Simulation summary

Ga4GeS7 (space group Pc) / r2SCAN / electronic permittivity 5.47 / ionic permittivity 5.73 / refractive index 2.34 / birefringence 0.151 / reflectance below the gap 0.161 / electronic polarisability 39.6 Å³ per formula unit
Ca2LaRuO6 (space group Pc), at 600 K / r2SCAN / lattice thermal conductivity within one 100 nm grain (a) 1.3 W/(m K) / lattice thermal conductivity within one 100 nm grain (b) 1.3 W/(m K) / lattice thermal conductivity within one 100 nm grain (c) 1.3 W/(m K)
monoclinic La2Te4O11 (space group C2/c), at a temperature of 300 K / r2SCAN / cubic forces at classical thermal displacements percent of harmonic 16 / four phonon percent of heat carrying phonons scattering 15 / tunnelling percent of conductivity 27
MnRhBi3 (space group Cmmm) / PBEsol / plasma energy (carriers by spin, each) 1.8 eV / states at Fermi level (carriers by spin, each) 0.22 per eV per atom / electron phonon coupling lambda (carriers by spin, each) 0.54 / transport electron phonon coupling (carriers by spin, each) 0.53